Computed values

According to r2SCAN+rVV10, Mg-substituted wurtzite ZnO (50% cation-site substitution) ((0001) film at +1% biaxial strain, one quasi-random Zn24Mg24O48 cell) has a density ρ of 4.279 g/cc, an effective polar phonon frequency perpendicular to c of 456 cm^-1 and an effective polar phonon frequency (∥ c) of 403 cm^-1.

According to r2SCAN+rVV10, polar orthorhombic ZrO2 (space group 29) with cation-site Sm at 6.25% and compensating O vacancies on 1.56% of the O sublattice (stress-free, one quasi-random Zr30Sm2O63 cell) has a density ρ of 6.102 g/cc and an effective infrared-active mode frequency of 295 cm^-1.